Calculated properties

## YC (P63/mmc, no. 194)
HSE06 hybrid DFT results
average DOS within approximately ±0.2 eV of the Fermi level: 0.743 states/eV per atom
mean magnitude of the group velocity on the Fermi surface: 3.434 10⁵ m/s
structural energy difference relative to the Cmcm form: 403.4 meV/atom

## PtPdAgIn (Pmmm, no. 47)
r2SCAN meta-GGA results
average DOS within approximately ±0.2 eV of the Fermi level: 0.205 states/eV per atom

## Sr2Cu2CoO2Se2 (I4/mmm, no. 139)
DFT-LDA results
average DOS within approximately ±0.2 eV of the Fermi level: 0.522 states/eV per atom
spin polarization near EF: -76.54 %
maximum spin magnetic moment on a single atom: 1.800 μB

## Na2CuSbS4 (Amm2, no. 38)
vdW-DF2 results
average DOS within approximately ±0.2 eV of the Fermi level: 0.694 states/eV per atom

## Ag4Al3 (I4mm, no. 107), -1.2% biaxial strain parallel to (001)
r2SCAN meta-GGA results
remark: doubtful
average DOS within approximately ±0.2 eV of the Fermi level: 0.362 states/eV per atom

## ZrAuGa (P63/mmc, no. 194)
revTPSS results
average DOS within approximately ±0.2 eV of the Fermi level: 0.767 states/eV per atom

## TiFeGa (I4mm, no. 107)
r2SCAN meta-GGA results
remark: doubtful
average DOS within approximately ±0.2 eV of the Fermi level: 0.347 states/eV per atom
mean magnitude of the group velocity on the Fermi surface: 3.049 10⁵ m/s
spin polarization near EF: 9.72 %
Voigt–Reuss–Hill shear modulus: 69.41 GPa
E_Hill: 175.8 GPa
single-crystal elastic constant C11: 175.9 GPa

## ZrSi2 (P6422, no. 181), fixed TaSi2 cell
DFT (PBEsol) results
average DOS within approximately ±0.2 eV of the Fermi level: 0.432 states/eV per atom
Voigt–Reuss–Hill shear modulus: 124.6 GPa
E_Hill: 316.4 GPa
single-crystal elastic constant C11: 407.5 GPa
single-crystal elastic constant C12: 136.4 GPa
single-crystal elastic constant C13: 102.8 GPa
observed: unstrained ZrSi2 (orthorhombic, Cmcm): Young's modulus = 270 GPa

## V5RuGe2 (P-4m2, no. 115), -2.4% strain along [100], no Poisson relaxation
v2-sregTM results
average DOS within approximately ±0.2 eV of the Fermi level: 0.535 states/eV per atom

## U2NiZnSn2 (P-6m2, no. 187), +1% biaxial strain parallel to (0001)
HSE06 hybrid DFT results
average DOS within approximately ±0.2 eV of the Fermi level: 0.568 states/eV per atom
spin polarization near EF: 18.90 %

## ZnAuSb (P63mc, no. 186), biaxially strained by +3% in the (0001) plane, cell otherwise fixed
r2SCAN meta-GGA results
average DOS within approximately ±0.2 eV of the Fermi level: 0.287 states/eV per atom

## MnCu5Sb (P4/mmm, no. 123)
PBEsol+SOC results
average DOS within approximately ±0.2 eV of the Fermi level: 0.450 states/eV per atom
maximum spin magnetic moment on a single atom: 3.567 μB
highest atom-resolved orbital moment mL in absolute value: 0.010 μB

## Zr2Nb2Ge3 (C2/m, no. 12)
r²SCAN-L results
average DOS within approximately ±0.2 eV of the Fermi level: 0.429 states/eV per atom

## FeCo4Al5 (P4/mmm, no. 123)
r2SCAN meta-GGA results
average DOS within approximately ±0.2 eV of the Fermi level: 0.356 states/eV per atom
spin polarization near EF: -28.19 %
maximum spin magnetic moment on a single atom: 0.499 μB

## Co2Pt7 (P-31m, no. 162), fixed Rh2Pt7 cell
BLYP results
average DOS within approximately ±0.2 eV of the Fermi level: 1.222 states/eV per atom
spin polarization near EF: -39.86 %
maximum spin magnetic moment on a single atom: 2.022 μB

## Nb2Co3Al (P4/mmm, no. 123), +4.5% biaxial strain parallel to (110)
DFT-LDA results
average DOS within approximately ±0.2 eV of the Fermi level: 0.935 states/eV per atom

## ordered Cs0.5Rb1.5CuSn (Pm, no. 6), -0.5% biaxial strain parallel to (010)
N12 results
average DOS within approximately ±0.2 eV of the Fermi level: 0.714 states/eV per atom

## LuPo (Fm-3m, no. 225)
r2SCAN meta-GGA results
average DOS within approximately ±0.2 eV of the Fermi level: 0.649 states/eV per atom
mean magnitude of the group velocity on the Fermi surface: 7.150 10⁵ m/s

## Hf3S4Te2 (C2/m, no. 12)
rVV10 results
average DOS within approximately ±0.2 eV of the Fermi level: 0.159 states/eV per atom

## In3As2Sb (P-3m1, no. 164)
SCAN results
average DOS within approximately ±0.2 eV of the Fermi level: 0.459 states/eV per atom

## Ta8Ru (I4/mmm), -1.5% biaxial strain in the (100) plane
DFT (PBEsol) results
average DOS within approximately ±0.2 eV of the Fermi level: 0.978 states/eV per atom
strain energy Es: 7.703 meV/atom
average in-plane stress (tensile positive): -4.690 GPa

## CoCuIn (I4mm, no. 107), under 8 GPa
HSE06 hybrid DFT results
average DOS within approximately ±0.2 eV of the Fermi level: 0.258 states/eV per atom
mean magnitude of the group velocity on the Fermi surface: 8.026 10⁵ m/s

## Nb3Si2 (P4/mbm, no. 127), under 10 GPa
r2SCAN meta-GGA results
remark: doubtful: the average over energy may be far from the value at the Fermi level itself, and can even change the other way
average DOS within approximately ±0.2 eV of the Fermi level: 0.628 states/eV per atom

## Sc5PdAl4 (P4/mmm, no. 123), fixed Sc5PdGa4 cell
DFT (PBEsol) results
remark: doubtful
average DOS within approximately ±0.2 eV of the Fermi level: 0.395 states/eV per atom

## Cu2AuTe6 (P-31m), on the lattice of Pd2AuTe6
r2SCAN meta-GGA results
average DOS within approximately ±0.2 eV of the Fermi level: 0.518 states/eV per atom

## Sc3Sb2Se (Immm, no. 71)
DFT-LDA results
average DOS within approximately ±0.2 eV of the Fermi level: 0.401 states/eV per atom

## Fe4ZnGa3 (R-3m), -0.8% uniaxial strain along [1-100]
HSE06 hybrid DFT results
average DOS within approximately ±0.2 eV of the Fermi level: 0.252 states/eV per atom
spin polarization near EF: -27.04 %
maximum spin magnetic moment on a single atom: 2.678 μB

## MnIrO4 (P2/m, no. 10), -1% biaxial strain parallel to (100)
r2SCAN meta-GGA results
remark: doubtful
average DOS within approximately ±0.2 eV of the Fermi level: 0.349 states/eV per atom
spin polarization near EF: 77.12 %
maximum spin magnetic moment on a single atom: 2.798 μB

## bcc Ag, under 2.5 GPa
HSE06 hybrid DFT results
average DOS within approximately ±0.2 eV of the Fermi level: 0.243 states/eV per atom
mean magnitude of the group velocity on the Fermi surface: 16.16 10⁵ m/s

## Fe5GaSn2 (I4/mmm, no. 139)
PBEsol+SOC results
average DOS within approximately ±0.2 eV of the Fermi level: 1.236 states/eV per atom
maximum spin magnetic moment on a single atom: 2.537 μB
highest atom-resolved orbital moment mL in absolute value: 0.060 μB

## NiRuF6 (P312)
optPBE-vdW results
average DOS within approximately ±0.2 eV of the Fermi level: 0.617 states/eV per atom
spin polarization near EF: -99.94 %
maximum spin magnetic moment on a single atom: 1.678 μB

## TiPt2S2Se4 (P-3m1, no. 164), +2% biaxial strain parallel to (0001)
LAK results
average DOS within approximately ±0.2 eV of the Fermi level: 0.319 states/eV per atom